First-principles data

We ran r2SCAN meta-GGA on NaFeO2 (sodium ferrite) (space group R32, rhombohedral) and found that its density is 2.84 g/cm³, its energy above competing phases is 97 meV/atom and its cohesive energy is 4.55 eV/atom. Experiment gives NaFeO2 (phase not stated) a density of 4.05 g/cm³.